Computed values

## Mn2CoPtNi2 (P4mm)
LDA results
mean atomic volume: 11.3 Å3/atom

## VPt2SSe5 (#156), ferromagnetic
HSE06 results
remark: doubtful: the run may have ended in a false, metastable or unconverged electronic or spin state
net magnetic moment μ: 0.12 μB/atom

## Nb2CoCuAl4 (#166)
PBEsol results
mean atomic volume: 14.4 Å3/atom

## ordered LaCoSi0.5Ge0.5P (#11), without spin polarization
HISS results
remark: doubtful: it includes the strain energy of another functional's geometry
energy difference ΔE relative to the calculation started from ferromagnetic (FM) order: 429.6 meV per Co atom

## PAt3 (#148)
HSE06+D3(BJ) results
calculated min. direct gap: 2.232 eV
harmonic mean of the directional hole effective masses: 0.920 m_e

## C34H16 (#14), (001) biaxial strain, ε∥ = -2.25%, ε⊥ = 0
vdW-DF-cx results
me*: 1.31 m_e

## ordered SnAs0.5P0.5 (#38)
PBEsol results
E_f: -0.07 eV per atom

## Ta12IrRh3 (#202)
OFR2 results
remark: doubtful: it includes the strain energy of another functional's geometry
E_f: -0.37 eV per atom